DFT results

| crystal | symmetry | functional | remark | ΔE_mix vs. P63/mmc Ti and P63/mmc Co [meV atom⁻¹] |
|---|---|---|---|---|
| TiCo | R-3m | PET-OMat-S (machine-learned potential) | doubtful: the cell and its end members may not have kept one structure | -349.3 |